{"formula": "inverse trirutile WCr2O6", "xc": "r²SCAN+U", "density [g/cm³]": 6.81, "energy above competing phases [meV/atom]": -19, "measured": "density 6680 kg/m³, or 6.68 g/cm³"}
{"formula": "Mg2BeAs2", "sg": "I-42d", "xc": "r²SCAN+rVV10", "density [g/cm³]": 3.39, "energy above competing phases [meV/atom]": 80, "cohesive energy [eV/atom]": 3.26}
{"formula": "SrMn(PO4)2", "sg": "C2/c", "xc": "r²SCAN+U", "density [g/cm³]": 3.75, "energy above competing phases [meV/atom]": -15}
{"formula": "TlCa2IrO6 (thallium calcium iridium oxide)", "sg": "C2/m", "xc": "r2SCAN meta-GGA", "density [g/cm³]": 7.55, "energy above competing phases [meV/atom]": 70, "cohesive energy [eV/atom]": 4.84}
{"formula": "Ag5As2O8", "sg": "P-4", "xc": "r2SCAN meta-GGA", "density [g/cm³]": 6.07, "energy above competing phases [meV/atom]": 21, "cohesive energy [eV/atom]": 3.60, "states at Fermi level [per eV per atom]": 0.36}
{"formula": "TlTmSe2 (thallium thulium selenide)", "sg": "R-3m", "xc": "r²SCAN+rVV10", "density [g/cm³]": 7.94, "energy above competing phases [meV/atom]": -53}
{"formula": "MnNbO4 (manganese niobium oxide)", "sg": "P-1", "xc": "r2SCAN meta-GGA", "density [g/cm³]": 5.33, "cohesive energy [eV/atom]": 6.07, "measured": "MnNbO4 (rutile, P42/mnm): density 5.02 g/cm³ (293 K, pycnometry)"}
{"formula": "B2 LaTe", "xc": "DFT (PBE)", "density [g/cm³]": 7.22, "cohesive energy [eV/atom]": 4.79, "states at Fermi level [per eV per atom]": 0.72, "measured": "LaTe (cubic, Fm-3m): density 6.68 g/cm³ (theoretical density)"}
{"formula": "CrMnB8 (chromium manganese boride)", "sg": "P2_12_12", "xc": "DFT (PBE)", "density [g/cm³]": 4.40, "energy above competing phases [meV/atom]": -3, "cohesive energy [eV/atom]": 6.11, "states at Fermi level [per eV per atom]": 0.11}
{"formula": "CaLu2Te4 (calcium lutetium telluride)", "sg": "R-3m", "xc": "DFT (PBE)", "density [g/cm³]": 6.15, "energy above competing phases [meV/atom]": 44, "cohesive energy [eV/atom]": 4.21, "measured": "CaLu2Te4 (rhombohedral): density 6.42 g/cm³"}
{"formula": "CsNaCu6S4 (cesium sodium copper sulfide)", "sg": "Cmcm", "xc": "r2SCAN meta-GGA", "density [g/cm³]": 5.11, "cohesive energy [eV/atom]": 3.62}
{"formula": "KRu2Ge2 (potassium ruthenium germanide)", "sg": "I4/mmm", "xc": "r2SCAN meta-GGA", "density [g/cm³]": 6.34, "energy above competing phases [meV/atom]": 97, "cohesive energy [eV/atom]": 4.37, "states at Fermi level [per eV per atom]": 0.61}
{"formula": "MgRhH (magnesium rhodium hydride)", "sg": "P4/mmm", "xc": "r2SCAN meta-GGA", "density [g/cm³]": 6.44, "energy above competing phases [meV/atom]": -61, "cohesive energy [eV/atom]": 3.62, "states at Fermi level [per eV per atom]": 0.24}
{"formula": "wolframite TaInO4", "xc": "r2SCAN meta-GGA", "density [g/cm³]": 8.23, "energy above competing phases [meV/atom]": -58, "cohesive energy [eV/atom]": 6.25}
{"formula": "MgSn(OH)6", "sg": "P1", "xc": "DFT (PBEsol)", "density [g/cm³]": 3.72, "measured": "MgSn(OH)6 (schoenfliesite, Pn-3): density 3.483 g/cm³ (X-ray density from cell)"}
{"formula": "TaIrSn", "sg": "F-43m", "xc": "r2SCAN meta-GGA", "density [g/cm³]": 13.76, "energy above competing phases [meV/atom]": -181, "cohesive energy [eV/atom]": 6.69}
{"formula": "TlBaCl3 (thallium barium chloride)", "sg": "Pnma", "xc": "DFT (PBE)", "density [g/cm³]": 4.28, "energy above competing phases [meV/atom]": 27, "cohesive energy [eV/atom]": 3.61}
{"formula": "KLuTe2 (potassium lutetium telluride)", "sg": "P6_3/mmc", "xc": "r²SCAN+rVV10", "density [g/cm³]": 5.71, "energy above competing phases [meV/atom]": 26, "cohesive energy [eV/atom]": 4.18}
{"formula": "V7O3 (vanadium oxide)", "sg": "C2/m", "xc": "r2SCAN meta-GGA", "density [g/cm³]": 6.09, "energy above competing phases [meV/atom]": -21, "cohesive energy [eV/atom]": 5.51, "states at Fermi level [per eV per atom]": 0.24}
{"formula": "Ca2PdCuAs2", "sg": "P-6m2", "case": "no spin", "xc": "r2SCAN meta-GGA", "density [g/cm³]": 5.30, "cohesive energy [eV/atom]": 3.96, "states at Fermi level [per eV per atom]": 0.303}
{"formula": "WCl4 (tungsten chloride)", "sg": "Fdd2", "xc": "r²SCAN+U+rVV10", "density [g/cm³]": 4.51, "energy above competing phases [meV/atom]": 45, "measured": "WCl4 (C2/m): density 4.62 g/cm³ (288 to 298 K)"}
{"formula": "Mg3S2F2", "sg": "R-3m", "xc": "DFT (PBE)", "density [g/cm³]": 2.32, "energy above competing phases [meV/atom]": 387, "cohesive energy [eV/atom]": 3.79, "states at Fermi level [per eV per atom]": 0.08}
{"formula": "LiCoF4 (lithium cobalt fluoride)", "sg": "Cc", "xc": "r2SCAN meta-GGA", "density [g/cm³]": 3.73, "cohesive energy [eV/atom]": 4.14}
{"formula": "Rh2Pt7B (rhodium platinum boride)", "sg": "R3m", "xc": "r2SCAN meta-GGA", "density [g/cm³]": 18.55, "energy above competing phases [meV/atom]": 9, "cohesive energy [eV/atom]": 5.78, "states at Fermi level [per eV per atom]": 1.47}